Calculations on an H atom (of a hydroxyl; nearest O at 1.042 and 1.43 Å; its O has Ga at 1.84 Å (which has 4 O), In at 2.12 Å (5 O)) at interstitial H (charge +1; as a hydroxyl; nearest metals Ga at 2.3 Å, In at 2.7 Å, In at 2.8 Å, Ga at 2.8 Å and In at 3.0 Å) in amorphous InGaZnO4 with LAK on r²SCAN geometries (remark: such values missed their lab check, which had only other elements; a learned potential made the glass) yield a quadrupole coupling C_Q of ²H of 0.112 MHz and a field-gradient asymmetry η of 0.16.